Computed values

dielectric-dependent r2SCAN hybrid on r2SCAN geometries predicts that In_Si substitutional defect in the Si core of a pure-edge Lomer dislocation in silicon carbide (SiC) [F-43m, cubic] (Burgers vector 1/2⟨110⟩, line along ⟨110⟩, glide plane (001), core structure: 5/7 ring, one defect per 12.3 Å of line) (remark: the same calculation in r2SCAN missed its lab check in Si; the crystal between the cell's cores is strongly sheared) has a defect–dislocation binding energy for q = -1, positive for attraction of 1.77 eV.